DFT results

Formula	Symmetry	Theory	Average electron effective mass [m_e]
W₂AlCuO₈	C2/c	LDA+U	1.62
MgHgZn2Se4	I-42m	AK13	0.26